Simulation summary

EAM (force field) gives cubic NiPt₃Al₄ in No. 229 an enthalpy of mixing ΔH_mix from the Pm3̄m end members NiAl and PtAl of 12.50 meV atom⁻¹.

r²SCAN gives cubic NaLi₂Sb in No. 225 a volume per atom of 19.7 A^3/atom.